DFT results

* CuAu-type CuInS₂: BEEF-vdW theoretical HOMO-LUMO gap 0.142 eV
* Sr₈AuP₅ [I4̄, No. 82], neutral P vacancy (site 1 of 2), simulation box of 28 atoms: r2SCAN meta-GGA theoretical HOMO-LUMO gap 0.000 eV